Computed values

At the DFT (PBEsol) level, YScO2 (space group R-3m) (at 12 GPa) shows an average volume per atom of 15.0 A^3/atom.